Computed values

Q: What does r2SCAN ΔSCF on r2SCAN+rVV10 geometries give for a C atom (bonded to 3 H and S) of intact adsorbed MeSH on bare CoSi$_{2}$(111) slab whose topmost trilayer is Si–Co–Si (coverage 0.91 × 10¹⁴ cm⁻²) (remark: its lab check passed, but had no case like this)?
A: The C 1s BE (vs. E$_{F}$, one-point calibration to experiment) is 284.77 eV.

Task: estimate the PBEsol ΔSCF on r2SCAN+rVV10 geometries result for a C atom (bonded to 2 H and 2 C; the lower in binding energy of 2 such) of gaseous butanethiol (BuSH) (isolated molecule).
Answer: C 1s ionization potential (IP, relative to vacuum, aligned to one experimental line) 290.70 eV and C 1s binding energy shift relative to C bonded to 4 H in gas-phase CH$_{4}$ -0.14 eV

Task: estimate the HSE06 ΔSCF on r2SCAN+rVV10 geometries result for a C atom (in C9H17N2O3Zr; bonded to H, 2 C and Zr; one of 5 alike) of the adsorbed product of the step O-Zr(C5H5)(NMe2)2* + O3 → O-Zr(C5H5)(NMe2)(NMeCH2-OOOH)* (earlier: ZrCp(NMe2)3 binds at O-H and loses NMe2 as HNMe2) on α-cristobalite SiO$_{2}$(101) surface with 4.9 single silanol groups per nm² (coverage 0.61 × 10¹⁴ cm⁻²) (remark: its lab check passed, but had no case like this; the product may have lower forms).
Answer: C 1s BE (vs. E$_{vac}$ of the adsorbate-free surface, one-point calibration to experiment) 290.59 eV

Task: estimate the r2SCAN ΔSCF on r2SCAN+rVV10 geometries result for a C atom (in CH3O; bonded to 3 H and O) of reacted MeOH (split into CH3O (on Hf) and H (on O)) on bare monoclinic-phase HfO$_{2}$ (001) substrate (coverage 0.95 × 10¹⁴ cm⁻²) (remark: its lab check passed, but had no case like this; the surface is metastable, as it has a lower form; other products may be lower).
Answer: C 1s BE (vs. E$_{vac}$ of the adsorbate-free surface, one-point calibration to experiment) 291.78 eV

Task: estimate the r2SCAN ΔSCF on r2SCAN+rVV10 geometries result for a C atom (in C4F6, which has no bond to the surface; bonded to 2 F and 2 C; one of 2 alike) of reacted octafluorocyclobutane (split into C4F6 (with no bond to the surface) and 2 × F (on Si)) on adsorbate-free Si(100) with buckled Si-Si dimers in a p(2×2) arrangement (coverage 0.85 × 10¹⁴ cm⁻²) (remark: its lab check passed, but had no case like this; other products may be lower).
Answer: C 1s BE (vs. E$_{vac}$ of the adsorbate-free surface, one-point calibration to experiment) 295.90 eV

Task: estimate the RPBE ΔSCF on r2SCAN+rVV10 geometries result for a C atom (in C6H6N; bonded to H and 2 C, and to Ru of the surface; C-C 1.43 to 1.44 Å, C-surface Ru 2.49 Å; one of 2 alike) of the adsorbed product of the step aniline → NHPh* + H* (aniline dissociates at a bond to H) on bare Ru(0001) (coverage 0.99 per nm²) (remark: its lab check passed, but had no case like this; the product may have lower forms).
Answer: C 1s BE (vs. E$_{F}$, one-point calibration to experiment) 284.51 eV

Q: What does PBEsol ΔSCF on r2SCAN+rVV10 geometries give for a C atom (bonded to 3 H and N; one of 4 alike) of intact adsorbed SiMe2(NMe2)2 on bare monoclinic-phase ZrO$_{2}$ ($\bar{1}$11) substrate (coverage 0.75 × 10¹⁴ cm⁻²) (remark: its lab check passed, but had no case like this)?
A: The C 1s BE (vs. E$_{vac}$ of the adsorbate-free surface, one-point calibration to experiment) is 290.95 eV.

Task: estimate the HSE06 ΔSCF on r2SCAN+rVV10 geometries result for a C atom (bonded to 2 H, C and Al; C-C 1.54 Å, C-Al 1.95 Å) of intact adsorbed AlEt3 on pristine surface of amorphous InGaZnO$_{4}$ (coverage 0.86 × 10¹⁴ cm⁻²) (remark: its lab check passed, but had no case like this; one small patch, and a learned potential made the glass; at best metastable, as a reacted form is lower).
Answer: C 1s BE (vs. E$_{vac}$ of the adsorbate-free surface, one-point calibration to experiment) 288.94 eV

Task: estimate the r2SCAN ΔSCF on r2SCAN+rVV10 geometries result for a C atom (in C3H9Si; bonded to 3 H and Si, and to Ti of the surface) of reacted SiMe3Cl (split into C3H9Si (on N and Ti) and Cl (on Ti)) on bare TiN(100) (coverage 0.86 per nm²) (remark: its lab check passed, but had no case like this; other products may be lower).
Answer: C 1s BE (vs. E$_{F}$, one-point calibration to experiment) 285.13 eV

Task: estimate the PBEsol ΔSCF on r2SCAN+rVV10 geometries result for a C atom (bonded to 2 H, C and Al; C-C 1.53 Å, C-Al 2.03 Å) of intact adsorbed AlEt3 on Mo(110), with half a layer of O in threefold hollows (2×1) (coverage 0.89 per nm²) (remark: its lab check passed, but had no case like this; at best metastable, as a reacted form is lower).
Answer: C 1s BE (vs. E$_{F}$, one-point calibration to experiment) 283.14 eV

Q: What does PBEsol ΔSCF on r2SCAN+rVV10 geometries give for a C atom (bonded to 2 H, O and C) of intact adsorbed EtOH on clean (111) surface of rhodium (coverage 1.01 × 10¹⁴ cm⁻²)?
A: The C 1s BE (vs. E$_{F}$, one-point calibration to experiment) is 286.03 eV.

Q: What does r2SCAN ΔSCF on r2SCAN+rVV10 geometries give for a C atom (bonded to 3 H and C; one of 6 alike) of intact adsorbed SiH2(NHtBu)2 on bare (0001) surface of α-Al$_{2}$O$_{3}$ (coverage 0.73 × 10¹⁴ cm⁻²) (remark: its lab check passed, but had no case like this; partly dissociated, with a bond stretched by over 18%; a bond of the surface opens)?
A: The C 1s BE (vs. E$_{vac}$ of the adsorbate-free surface, one-point calibration to experiment) is 289.72 eV.

Task: estimate the r2SCAN ΔSCF on r2SCAN+rVV10 geometries result for a C atom (in C12H30HfN3; bonded to 2 H, N and C; one of 6 alike) of the adsorbed product of the step N-H* + Hf(NEt2)4 → N-Hf(NEt2)3* + HNEt2 on (0001)-oriented β-Si$_{3}$N$_{4}$ with surface concentrations of 6.0 × 10¹⁴ NH$_{2}$/cm² and 6.0 × 10¹⁴ NH/cm² (coverage 0.67 × 10¹⁴ cm⁻²) (remark: its lab check passed, but had no case like this; the product may have lower forms).
Answer: C 1s BE (vs. E$_{vac}$ of the adsorbate-free surface, one-point calibration to experiment) 289.40 eV

Q: What does PBEsol ΔSCF on r2SCAN+rVV10 geometries give for a C atom (in C2H5; bonded to 3 H and C; one of 2 alike) of the adsorbed product of the step ZnEt* → Zn* + Et* (earlier: ZnEt2 dissociates at its bond to Et) on clean (111) surface of iridium (coverage 0.98 × 10¹⁴ cm⁻²) (remark: its lab check passed, but had no case like this; the product may have lower forms)?
A: The C 1s BE (vs. E$_{F}$, one-point calibration to experiment) is 283.64 eV.

Task: estimate the RPBE ΔSCF on r2SCAN+rVV10 geometries result for a C atom (in C2H6N; bonded to 3 H and N; one of 2 alike) of the adsorbed product of the step SiMe3(NMe2) → SiMe3* + NMe2* on bare Cu(111) (coverage 1.14 per nm²) (remark: its lab check passed, but had no case like this; the product may have lower forms).
Answer: C 1s BE (vs. E$_{F}$, one-point calibration to experiment) 284.94 eV

Task: estimate the RPBE ΔSCF on r2SCAN+rVV10 geometries result for a C atom (bonded to 3 H and N; one of 4 alike) of intact adsorbed SiMe2(NMe2)2 on bare RuAl(110) (coverage 1.00 per nm²) (remark: its lab check passed, but had no case like this; the hole is probably overscreened in this small cell).
Answer: C 1s BE (vs. E$_{F}$, one-point calibration to experiment) 285.87 eV